DFT results

According to rSCAN, rock-salt SiC (remark: doubtful: it includes the strain energy of another functional's geometry) has a ΔE (vs. P3m1 phase) of -77.33 meV per atom.